Simulation summary

Calculations on Rb3Ga2As2 (Immm) (wavelength: 1550, thickness: 10) with r2SCAN yield a color coordinate a* of 0.00, a b* of 1, a CIELAB chroma of 1, an integrated solar absorptance A_sol of an optically flat surface of 75 %, a luminous transmittance in daylight (10 nm film) of 57 % and a width of the spectral range with hyperbolic behavior of 0.43 eV. Calculations on LaB2C2 (P4/mbm) (wavelength: 633, thickness: 10) with PBEsol yield a color coordinate a* of 5, a b* of -1, a CIELAB chroma of 5, an integrated solar absorptance A_sol of an optically flat surface of 57 %, a luminous transmittance in daylight (10 nm film) of 56 % and a width of the spectral range with hyperbolic behavior of 0.00 eV.